PBEsol predicts that intermetallic TiNbCu in P4/nmm, #129 has a bulk modulus of 152 GPa.

PBEsol gives Cs3PtO4 in I4/mmm a bulk modulus of 34 GPa.

PET-OMat-S (machine-learned potential) predicts that intermetallic SrNbIr in P4/nmm, #129 has a bulk modulus of 54 GPa.

PBEsol gives Zr4CN2O in Cmmm, #65 a bulk modulus of 240 GPa.

MACE-MPA-0 (machine-learned potential) gives the lanthanum indium zinc selenide LaInZnSe3 in P21/m, #11 a bulk modulus of 22 GPa.

PBEsol predicts that SrPdNiAl5 in Imm2 has a bulk modulus of 84 GPa.

PET-OMAD-S (machine-learned potential) predicts that Cu4Zn2TiGeS8 in Pm has a bulk modulus of 84 GPa.

PBEsol predicts that the lanthanum platinum aluminum silicide La2PtAl6Si4 in R-3m, #166 has a bulk modulus of 89 GPa.

PET-OMat-S (machine-learned potential) predicts that ordered Hf0.75Zr0.25TiPd in I4mm, #107 has a bulk modulus of 131 GPa.

PET-OMat-S (machine-learned potential) gives Cd3Zn3TeS3Se2 in Cm, #8 a bulk modulus of 51 GPa.

PBEsol predicts that the platinum iron silicide Pt2Fe3Si2 in C2/m, #12 has a bulk modulus of 207 GPa.

SevenNet-0 (machine-learned potential) predicts that intermetallic Ti5In2Sn in I4/mmm, #139 has a bulk modulus of 98 GPa.

rVV10 gives the tin zinc sulfide SnZnS2 in Cm, #8 (remark: doubtful: it relaxed to a cell whose proportions differ from the given one's by over 8%) a bulk modulus of 31 GPa.

PBEsol gives Cd3Zn2S3Te2 in Cm a bulk modulus of 56 GPa.

MACE-MPA-0 (machine-learned potential) predicts that BeHgZn2S4 in R3m has a bulk modulus of 65 GPa.

SevenNet-0 (machine-learned potential) gives intermetallic La2Pd5Pt3Al6 in Pm, #6 a bulk modulus of 101 GPa.

PET-OMat-S (machine-learned potential) predicts that Ba3SrRh2H10 in Pmm2 has a bulk modulus of 35 GPa.

MACE-MPA-0 (machine-learned potential) gives intermetallic La8Co3Pd in R-3m, #166 a bulk modulus of 30 GPa.

MACE-MPA-0+D3(BJ) (machine-learned potential) predicts that Sr2BiSbO6 in R3, #146 has a bulk modulus of 97 GPa.

SevenNet-0 (machine-learned potential) gives RhPt2Ge4 in C2/m a bulk modulus of 114 GPa.

MACE-MPA-0 (machine-learned potential) predicts that CaZrSi2O7 in C2 has a bulk modulus of 130 GPa.

r2SCAN predicts that Ba3Sr3Ir3AlGa2 in Cm, #8 has a bulk modulus of 25 GPa.

MACE-MPA-0 (machine-learned potential) predicts that La4Al3FeC4N4 in I-42m, #121 has a bulk modulus of 123 GPa.

PBEsol gives the gold aluminum sulfide AuAlS2 in P42/m, #84 a bulk modulus of 12 GPa.